Computed values

| compound | space group | case | theory | remark | isotropic ¹¹⁹Sn hyperfine coupling a [MHz] | axial ¹¹⁹Sn hyperfine coupling b (A∥ = a + 2b) [MHz] |
|---|---|---|---|---|---|---|
| rutile SnO2 | P42/mnm | Ir on Sn's site, charge +2, spin 1/2, about D2h symmetry, nucleus: Sn with 6 O at 2.04 to 2.16 Å, 3.75 Å from the atom with the most spin, mean of 4 alike | HSE06 | the isotropic part lacks core polarization | 19.6 | 0.65 |